First-principles data

compound	case	theory	remark	number of gauche defects in the tails [per cell]	mean molecule–substrate bond count [per molecule]	average O–Zr bond length (molecule–surface) [angstrom]
bare monoclinic ZrO2(001)	ordered monolayer of the sulfonic acid C18H38O3S (R-SO3H → RSO3* + H*, R = octadecyl, H* on a surface anion), 2.48 molecules per nm², 2 per cell	rev-vdW-DF2	includes a rearrangement of the surface	0	2	2.23